First-principles data

Calculations on C8H8Br2N4O2Re in C2/c with r²SCAN+rVV10 yield a Re 5d orbital occupancy per atom of 5.5, an occupied Re 5d band center relative to the valence band maximum of -2.90 eV, a C 2p orbital occupancy per atom of 2.6, an occupied C 2p band center relative to the valence band maximum of -5.99 eV, an O 2p orbital occupancy per atom of 4.5 and an occupied O 2p band center relative to the valence band maximum of -6.54 eV. Calculations on Pb3Cu3(PO4)4 in C2/c with DFT-r2SCAN yield a K_0 of 69 GPa. With DFT-r2SCAN, we obtain for Y2Mo3Ge4 in Pnma an average partial charge on yttrium by Bader partitioning of 1.58 e, an average partial charge on molybdenum by Bader partitioning of 0.25 e and an average partial charge on germanium by Bader partitioning of -0.98 e. Calculations on the scandium magnesium oxide Sc3MgO in Cm, no. 8 with DFT-r2SCAN yield an atomic volume of 19.6 Å3/atom.